{"formula": "Nb4Ru5Pt", "sg": "C2/m, no. 12", "xc": "PET-MAD-S 1.6 (machine-learned potential)", "formation energy [eV/atom]": -0.37}
{"formula": "LiFeHfSnO6", "sg": "R3", "xc": "r2SCAN+rVV10", "remark": "not the ground state", "formation energy [eV/atom]": -2.40}
{"formula": "Ni2CuAl4", "sg": "R-3m, no. 166", "xc": "HSE06 hybrid DFT", "formation energy [eV/atom]": -0.27}
{"formula": "BaAuP", "sg": "P-6m2", "xc": "HSE06 hybrid DFT", "remark": "doubtful: it includes the strain energy of another functional's geometry", "formation energy [eV/atom]": -0.97}